Formula & Space group & System & Theory & Remark & C_Q(⁶⁹Ga) [MHz] & Integrated spin magnetization in the atom's Voronoi volume [electrons] \\
\hline
β-Ga2O3 & C2/m & In on Ga's site next to interstitial O, charge -1, spin 1/2, on the Ga site with 6 O at a mean 2.00 Å, about C1 symmetry, nucleus: Ga with 5 O at 1.85 to 2.10 Å, 2.1 Å from the atom with the most spin, mean of 2 alike & DD-PBE0 on HSE06 geometries & this charge is never the stable one & -23.6 & -0.009 \\